{"formula": "Tm3Al5O12 garnet", "xc": "HSE06", "remark": "4f levels left out", "calculated E_g^dir [eV]": 6.57}
{"formula": "LiSbF6 (lithium hexafluoroantimonate)", "sg": "Fm-3m, no. 225", "xc": "HSE06", "calculated E_g^dir [eV]": 7.61, "calculated E_g (with SOC) [eV]": 7.61}
{"formula": "In4GeSe4", "sg": "Pa-3, no. 205", "xc": "HSE06+D3", "calculated E_g^dir [eV]": 1.62, "calculated E_g (with SOC) [eV]": 1.50, "crystallographic density D_x [g/cm³]": 5.91, "formation energy with respect to competing phases [meV/atom]": 7}
{"formula": "double perovskite Sr2GdRuO6", "xc": "HSE06", "calculated E_g^dir [eV]": 2.36}
{"formula": "Cs2GeO2", "sg": "P-1, no. 2", "xc": "HSE06", "calculated E_g^dir [eV]": 2.60}
{"formula": "Mg4VO5", "sg": "R-3m", "xc": "HSE06", "calculated E_g^dir [eV]": 3.44}
{"formula": "Sr4As2S", "sg": "I-42d, no. 122", "xc": "HSE06", "calculated E_g^dir [eV]": 2.13, "calculated E_g (with SOC) [eV]": 2.05, "crystallographic density D_x [g/cm³]": 4.31, "formation energy with respect to competing phases [meV/atom]": 11}
{"formula": "cesium gold telluride (CsAuTe)", "sg": "Pmma, no. 51", "xc": "HSE06", "calculated E_g^dir [eV]": 1.78}